| Compound | System | Method | Remark | Initial-state Zn 1s binding-energy shift (relative to its element's mean in the defect-free film) [eV] | Initial-state Zn 1s binding-energy shift (relative to the same atom without the defect) [eV] |
|---|---|---|---|---|---|
| non-crystalline InGaZnO4 | Zn atom (neighbours O at 1.91, 1.98, 1.98 and 2.09 Å; nearest metal Zn at 2.98 Å; 2.79 Å from the defect) at interstitial H (charge +1; as a hydroxyl; nearest metals In at 2.4 Å, In at 2.7 Å, Zn at 2.8 Å, Ga at 2.8 Å and In at 2.9 Å) | r2SCAN meta-GGA | not checked against measurements; a learned potential made the glass; without the cell's charged background, about 0.2 eV higher per unit of positive charge; with the core hole its sign may differ | 0.09 | 0.51 |